Task: estimate the PET-MAD-S 1.6 (machine-learned potential) result for Ti4Pt (R-3m).
Answer: Hill-averaged shear modulus G_H 49.40 GPa, VRH-averaged elastic modulus E 130.8 GPa, elastic stiffness constant C11 199.6 GPa, elastic stiffness constant C12 94.23 GPa, elastic stiffness constant C13 71.31 GPa and elastic stiffness constant C33 237.6 GPa

Q: What does RS-DDH give for SrMg2Ti2O7 (Imm2)?
A: The calculated VBM–CBM gap is 4.27 eV.

Q: What does HSE06 give for GeInLu2 (Amm2, No. 38)?
A: The mean density of states in a window of roughly ±0.2 eV centred on E_F is 0.460 states/eV per atom and the average Fermi velocity is 5.160 10⁵ m/s.

Task: estimate the PET-OMat-S (machine-learned potential) result for Bi2IrLiO6 (R3, No. 146).
Answer: mean atomic volume 13.2 Å^3/atom

Task: estimate the PBEsol result for fluorite-type magnesium dihydride.
Answer: bulk elastic modulus 62 GPa
When MgH2 (PbO2 type) is measured, the bulk modulus is 44 GPa.

Q: What does PBEsol give for LiCu3O2 (P2) (remark: doubtful)?
A: The mean clamped-ion dielectric constant is 7.444 and the zero-frequency electronic refractive index (directional average) is 2.728.

Task: estimate the PBEsol result for NaLiCo2O4 (R-3m) (2 + 2 superlattice).
Answer: formation energy per atom -1.46 eV atom⁻¹

Q: What does MS2 give for InMgPdRu (F-43m, No. 216)?
A: The mean density of states in a window of roughly ±0.2 eV centred on E_F is 0.385 states/eV per atom and the average Fermi velocity is 6.246 10⁵ m/s.

Task: estimate the r2SCAN result for Ga2AlN2As (P3m1) (at 4 GPa).
Answer: volumetric change -2.913 %

Q: What does r2SCAN give for Al2AsIn4PSb4 (C2, No. 5) (remark: without LO-TO splitting)?
A: The highest optical phonon frequency at Γ is 341 cm^-1.

Task: estimate the PBEsol result for D03 Fe3Ga (external pressure of 2 GPa).
Answer: min. optical phonon freq. at Γ (imag. as negative) 218.8 cm^-1

Task: estimate the PBEsol result for ordered Sn0.25Si0.75 (Pmmn, No. 59) (-2.25% biaxial strain in (010), no Poisson relaxation).
Answer: min. optical phonon freq. at Γ (imag. as negative) 65.13 cm^-1

Task: estimate the optB86b-vdW result for Mg4Zn2S4TeSe (Cm).
Answer: hole effective mass (harmonic mean over directions) 0.626 m_e

Q: What does MACE-MPA-0 (machine-learned potential) give for Ge5SiSn6 (Cm, No. 8)?
A: The Hill-averaged shear modulus G_H is 18.70 GPa, the VRH-averaged elastic modulus E is 49.54 GPa, the highest Gamma-point phonon wavenumber of the calculated cell is 285.9 cm^-1, the formation energy referenced to the Imm2 phases of SnGe and SnSi is 1.283 meV per atom, the VRH Poisson's ratio is 0.325 and the Vickers hardness predicted by an empirical model is 2.823 GPa.

Q: What does r2SCAN give for CaWO4 (I41/a) (+1.5% uniaxial strain along [001])?
A: The min. optical phonon freq. at Γ (imag. as negative) is 81.72 cm^-1.

Task: estimate the r2SCAN result for Mg4N6NbTa (Cm, No. 8) (external pressure of 2.5 GPa).
Answer: lattice parameter a 6.379 Å, lattice parameter b 10.52 Å, length of lattice vector c 4.309 Å, theoretical density 5.228 g/cm3, mean nearest-neighbor separation 2.001 Å and minimum first-shell distance around Nb 1.911 Å

Task: estimate the r2SCAN result for calcium monoaluminate (CaAl2O4) (P21/m, No. 11) (-1.2% strain applied along the [100] axis).
Answer: E(ε) − E(0) 1.926 meV per atom and longitudinal stress in uniaxial tension (+) or compression (−) -5.015 GPa

Q: What does PBEsol give for Li2NO4Tl (I-42m, No. 121) (remark: doubtful: the cell is unstable against strain in DFT)?
A: The elastic stiffness constant C11 is 100.5 GPa, the elastic stiffness constant C12 is 80.22 GPa, the elastic stiffness constant C13 is 42.11 GPa, the elastic stiffness constant C33 is 117.6 GPa and the elastic stiffness constant C44 is -8.96 GPa.

Task: estimate the SevenNet-l3i5 (machine-learned potential) result for ordered Nb0.5Ta0.5Mo2 (Cmmm, No. 65).
Answer: formation energy per atom -0.15 eV atom⁻¹

Task: estimate the HSE06 result for O6SrW2 (C2/m, No. 12) (-1.5% biaxial strain in (001), no Poisson relaxation).
Answer: calculated lowest direct bandgap 2.563 eV and mean in-plane stress (negative in compression) -5.635 GPa

Q: What does r2SCAN give for AuEuMg2 (Cmcm, No. 63)?
A: The min. optical phonon freq. at Γ (imag. as negative) is 51.47 cm^-1.

Q: What does HSE06 give for As4BeHgPb2 (I-42m, No. 121)?
A: The formation energy per atom is -0.01 eV atom⁻¹.

Q: What does HSE12 give for V2MoO8 (Cmm2) (-2.25% uniaxial strain along [010], other dimensions held)?
A: The calculated lowest direct bandgap is 3.083 eV.

Q: What does PBEsol give for As2Hg (P-3m1, No. 164)?
A: The bulk elastic modulus is 40 GPa.